Calculated properties

According to GGA-PBE, a neutral Sn monovacancy in SnZrBa₂O₆ [P4/mmm, No. 123] (40-atom cell) has a mean outward shift of the defect site's first shell of neighbours of 0.120 Å and a largest shift of a host atom of 0.170 Å. At the r2SCAN+rVV10 level, Ti-site Hf (site 3 of 3) in Al₂VTi₃C₂ [P3m1, No. 156] (1 in 12) shows a density of states within about 0.4 eV of the Fermi level of 0.411 states/eV per atom. At the GGA-PBE level, a neutral In monovacancy (next to 4 As) in ordered In₀.₇₅Ga₀.₂₅As₀.₅Sb₀.₅ [P-4m2, No. 115] (32-atom cell) shows a mean outward shift of the defect site's first shell of neighbours of -0.303 Å and a largest shift of a host atom of 0.313 Å. At the PBE+D3 level, ordered CsSn₀.₅Ge₀.₅Br₂Cl [Pmmm, No. 47] shows an electron effective mass of 0.18 m_e.